Calculated properties

Q: What does DFT-r2SCAN give for YPdB₄ (I4/mmm, no. 139)?
A: The real part of the dielectric constant at a wavelength of 633 nm is -1.3 and the imaginary relative permittivity (2nk) at 633 nm is 16.

Task: estimate the DFT-r2SCAN result for Hf₃NiRu₂GaAl₂ (Amm2, no. 38).
Answer: real part of the dielectric constant at a wavelength of 633 nm 2.0 and imaginary relative permittivity (2nk) at 633 nm 23

Task: estimate the DFT-r2SCAN result for BaPd₅Ga₂ (Immm, no. 71).
Answer: real part of the dielectric constant at a wavelength of 633 nm -1.6 and imaginary relative permittivity (2nk) at 633 nm 24

Task: estimate the DFT-r2SCAN result for Hf8C3N2 (C2/m).
Answer: real part of the dielectric constant at a wavelength of 633 nm 2.9 and imaginary relative permittivity (2nk) at 633 nm 19

Q: What does DFT-r2SCAN give for VNi2Ir8 (C2/m)?
A: The real part of the dielectric constant at a wavelength of 633 nm is -22 and the imaginary relative permittivity (2nk) at 633 nm is 41.

Task: estimate the DFT-r2SCAN result for CoPd₄Cu (P4/mmm, no. 123).
Answer: real part of the dielectric constant at a wavelength of 633 nm -15 and imaginary relative permittivity (2nk) at 633 nm 19

Q: What does DFT-r2SCAN give for Y2ZrInC (P4/mmm)?
A: The real part of the dielectric constant at a wavelength of 633 nm is 13 and the imaginary relative permittivity (2nk) at 633 nm is 23.

Task: estimate the DFT-r2SCAN result for ScAgBi2 (P4/mmm).
Answer: real part of the dielectric constant at a wavelength of 633 nm -9.1 and imaginary relative permittivity (2nk) at 633 nm 20